DFT results

Task: estimate the r²SCAN+U+rVV10 result for SrMnCl$_{6}$ (C2/c).
Answer: other spins edge below the valence band top 0.04 eV and other spins edge above the conduction band bottom 1.84 eV

Task: estimate the r²SCAN+rVV10 shifted to the HSE06 gap result for SrAsSe$_{3}$ (P2$_{1}$/c).
Answer: refractive index at long wavelengths 2.63, electronic permittivity 6.92, refractive index at 589 nm 2.96, birefringence at long wavelengths 0.084, birefringence at 589 nm 0.172 and onset of direct absorption at 1 per μm 2.56 eV

Q: What does r²SCAN give for Pd2GaAl4 (R-3m)?
A: The quadrupole coupling size (Ga) is 46.5 MHz and the highest NQR line (Ga) is 23.3 MHz.

Task: estimate the r²SCAN result for Ta$_{2}$Rh$_{3}$Pt$_{3}$ (Pmmm).
Answer: interband ε2 (3 eV) 36 and interband ε2 (5 eV) 9.8